Simulation summary

formula  system  functional  remark  result
amorphous SiO2 with 1.4 × 10¹⁴ free OH groups/cm²  etch step (*O)3Si(OH) + HF(g) + H2O(g) → (*O)2SiF(OH) + *OH + H2O(g) (HF breaking the Si-O back bond, with H2O as the proton's relay), reaction site: Si, initial bonds to O: 1.62, 1.64, 1.64 and 1.66 Å, bond broken: 1.66 Å, cell area: 1.45 nm²  r2SCAN+rVV10  one patch of a glass that a learned potential made; one site of one small amorphous model; the surface is metastable, as it has a lower form  post-reaction outward dipole of the simulation cell minus that of the pre-reaction surface (any gas-phase product excluded) 0.27 e Å
hydroxylated bixbyite In2O3(111) facet with bridging OH groups at a density of 3.4 per square nanometre  reaction O-H* + SiH2Cl2 → O-SiH2Cl* + HCl (first ligand exchange), simulation box cross-sectional area: 1.78 nm2  r2SCAN+rVV10  the saddle covers only part of the step  out-of-plane dipole moment change per cell from the starting surface to the transition state (outward positive) -1.02 e Å
H-terminated Ge(111) (one H per surface Ge atom)  etch step (*Ge)2Ge(OH)2 + H2O(g) + NH3(g) → (*Ge)Ge(OH)3 + *GeH + NH3(g) (H2O breaking the Ge-Ge back bond, with NH3 as the proton's relay; once the site has reacted with 1 H2O), simulation box with 1.25 nm² in-plane area  r2SCAN+rVV10  -  post-reaction outward dipole of the simulation cell minus that of the pre-reaction surface (any gas-phase product excluded) 0.06 e Å
Si0.5Ge0.5(100)-(2×1), with one Cl on each dimer atom  etch step (*Si)GeCl3 + *Ge-Cl → *Si + *Ge + GeCl4(g) (GeCl4 leaving, with a neighbour's Cl; once the site has reacted with 2 Cl2), at the Ge that starts bonded to Cl at 2.18, Cl at 2.18, Cl at 2.19, Cl at 2.78 and Si at 2.53 Å, whose 2.53 Å bond breaks, 1.22 nm² cell  r2SCAN+rVV10  includes the strain of a crowded layer; may include the relief of strain in an etched pit; one random arrangement of the alloy  post-reaction outward dipole of the simulation cell minus that of the pre-reaction surface (any gas-phase product excluded) 0.22 e Å
amorphous Ta2O5 with 4.7 OH per nm²  etch step *Ta + *OH + HI(g) → *Ta-I + H2O(g) (HI turning OH into H2O), at a site with one Ta that starts bonded to O at 1.86, O at 1.90, O at 1.93, O at 1.97, O at 2.16 and O at 2.17 Å, 1.27 nm² cell  r2SCAN+rVV10  one patch of a glass that a learned potential made; the saddle covers only a later part of the step; the surface is metastable, as it has a lower form  change in surface-normal dipole per cell at the TS vs. the pre-reaction surface (outward positive) -0.59 e Å
(0001) surface of β-Si3N4 terminated by OH (6.0 nm⁻²) and NH (6.0 nm⁻²)  etch step (*N)2(*NH)Si(OH) + HF(g) + NH3(g) → (*N)2(*NH)SiF + H2O(g) + NH3(g) (HF replacing OH, with NH3 as the proton's relay), simulation box with 1.50 nm² in-plane area  r2SCAN+rVV10  the surface is metastable, as it has a lower form  post-reaction outward dipole of the simulation cell minus that of the pre-reaction surface (any gas-phase product excluded) 0.05 e Å
beta-Ga2O3(010) bearing 5.8 terminal OH/nm² and 5.8 bridging OH/nm²  etch step *Ga + *OH + HF(g) + H2O(g) → *Ga-F + H2O(g) + H2O(g) (HF turning OH into H2O, with H2O as the proton's relay), simulation box with 1.37 nm² in-plane area  r2SCAN+rVV10  -  post-reaction outward dipole of the simulation cell minus that of the pre-reaction surface (any gas-phase product excluded) -0.24 e Å
fluorinated alpha-phase Al2O3(1-102) carrying 8.2 on-top F and 8.2 bridging F per nm²  etch step *AlF + *O + HF(g) + HF(g) → *AlF-F + *O-H + HF(g), where F is shared with Al (HF splitting its H-F bond over AlF and O, with a second HF as the proton's relay), at a site with one Al that starts bonded to O at 1.83, O at 1.85, O at 1.88, O at 1.94, O at 2.00 and F at 1.93 Å, 1.22 nm² cell  r2SCAN+rVV10  the saddle covers only a later part of the step; the surface is metastable, as it has a lower form  change in surface-normal dipole per cell at the TS vs. the pre-reaction surface (outward positive) 1.29 e Å